Simulation summary

H₂B₂P₂O₇ in C2, no. 5
functional: r²SCAN
calculated band gap: 7.06 eV

ZnB₂₈N₂₈ in P321, no. 150
functional: HSE06
calculated band gap: 4.57 eV

NaCuF₄ in I4/mcm, no. 140
functional: HSE06
calculated band gap: 3.94 eV

NaBiP₂S₆ in P2₁, no. 4
functional: HSE06
calculated band gap: 2.98 eV

PbCdP₂Se₆ in P2₁, no. 4
functional: r2SCANh
calculated band gap: 2.41 eV

Hg(CNO)₂ in R3̄m, no. 166
functional: r2SCAN+rVV10
calculated band gap: 4.00 eV

B2SeS in P63mc
functional: HSE06
calculated band gap: 2.86 eV

TlAgTe in P4/nmm, no. 129
functional: HSE06
calculated band gap: 0.95 eV